DFT results

Task: estimate the DFT-HSE06 result for nitrogen substituting for oxygen in amorphous InGaZnO$_4$ with a low density of 5.24 g/cm³ (in place of an O atom that had two Ga neighbors at 1.84 and 1.84 Å and one Zn neighbor at 2.04 Å) (remark: a learned potential made the glass; not checked against measurements, and a related check on crystals missed; one site in one model).
Answer: reaction energy E$_r$ for occupying the vacant O site from ½N$_2$ (charge state going from 0 to -1, electron chemical potential at the CBM, negative if downhill) 0.59 eV and reaction energy E$_r$ for occupying the vacant O site from ½N$_2$ (charge state going from +2 to -1, electron chemical potential at the CBM, negative if downhill) -0.38 eV